At the PBEsol ΔSCF on r²SCAN+rVV10 geometries level, a surface Co atom (bonded to H and 9 Co; level with the adsorbate-free surface's top heavy atom; one of 6 alike) beside reacted AsH3 (split into As (on Co) and 3 × H (on Co)) on bare Co(0001) surface (coverage 1.19 per nm²) (remark: its lab check passed, but had no case like this; other products may be lower; about the mean of a spin-split line) shows a binding energy offset of the cobalt 2p3/2 photoemission peak from the substrate's own peak of -0.17 eV.